First-principles data

With r2SCAN+rVV10, we obtain for KCa$_{2}$YTe$_{4}$ (space group Cmmm, no. 65) a net magnetic moment μ of 0.00 μB per atom.